According to HISS+SOC, the Y3CoTe(010) surface in P21/m (5.8 Å film) has a workfunction of 2.79 eV.
According to DFT (PBEsol), the Ta5Sb4(001) surface in I4/m (3.5 Å film) has a workfunction of 4.22 eV.